First-principles data

Co3NiIn12 (Amm2) (at 6 GPa) was studied in PBEsol, where its N(E) within ~0.4 eV of EF equals 0.390 states/eV per atom.

W3TaS6Se2 (P3m1, No. 156) was studied in GFN1-xTB (tight binding), where its N(E) within ~0.4 eV of EF equals 0.321 states/eV per atom.

CaWO3 (P2_1/c, No. 14) was studied in PBEsol, where its N(E) within ~0.4 eV of EF equals 0.295 states/eV per atom.

Within r2SCAN, Hf3NbN4 (Pmmm, No. 47) is found to have a N(E) within ~0.4 eV of EF of 0.313 states/eV per atom.

Within r2SCAN, Gd6As2P3Te (C2/m) is found to have a N(E) within ~0.4 eV of EF of 0.208 states/eV per atom, a spin polarisation of the electronic states near the Fermi level of 15.00 %, a G_VRH of 54.56 GPa, a Hill-averaged Young's modulus of 133.3 GPa, a largest single-site spin moment (m_max) of 7.059 Bohr magnetons and a Poisson's ratio (Hill) of 0.222.

Within vdW-DF-cx, In5GaN5As (P3m1) is found to have a N(E) within ~0.4 eV of EF of 0.111 states/eV per atom.

Within mBEEF, Zr3Ti5Si8 (Pm, No. 6) is found to have a N(E) within ~0.4 eV of EF of 0.355 states/eV per atom.

Within LDA, BaAu2VSe4 (I222, No. 23) (spins ferromagnetic) is found to have a N(E) within ~0.4 eV of EF of 0.378 states/eV per atom, a spin polarisation of the electronic states near the Fermi level of 77.79 % and a largest single-site spin moment (m_max) of 0.928 Bohr magnetons.

Within PBEsol, WMnFeGa (P4222) is found to have a N(E) within ~0.4 eV of EF of 0.597 states/eV per atom and an energy difference ΔE with respect to the F-43m ordered configuration of 48.47 meV per atom.

Within r2SCAN, Ti2NbAl9 (C2/m, No. 12) (+2% biaxial strain in the (001) plane) is found to have a N(E) within ~0.4 eV of EF of 0.329 states/eV per atom, a ΔE vs. the undeformed cell of 9.579 meV per atom and an average in-plane normal stress (+ tensile, − compressive) of 4.866 GPa.

Within HSE06, MnCoPd2Ni8 (P-1, No. 2) (+2.4% biaxial strain in the (001) plane) is found to have a N(E) within ~0.4 eV of EF of 0.243 states/eV per atom, a spin polarisation of the electronic states near the Fermi level of -13.86 % and a largest single-site spin moment (m_max) of 4.059 Bohr magnetons.

Zr2NiSi (Amm2, No. 38) was studied in r2SCAN, where its N(E) within ~0.4 eV of EF equals 0.984 states/eV per atom and its energy difference ΔE with respect to the Pmma ordered configuration equals -77.38 meV per atom.